Simulation summary

Compound & Space group & Theory & Remark & Alloy formation enthalpy from the Pmm2 parent compounds Al5Sb3Se3 and Ga5Sb3Se3 [meV atom⁻¹] \\
\hline
orthorhombic Al2Ga3Sb3Se3 & Pmm2, no. 25 & HSE12s & doubtful: it includes the strain energy of another functional's geometry & 19.52 \\
orthorhombic AlGa4Sb3Se3 & Pmm2, no. 25 & HSE06 & doubtful: it includes the strain energy of another functional's geometry & 23.80 \\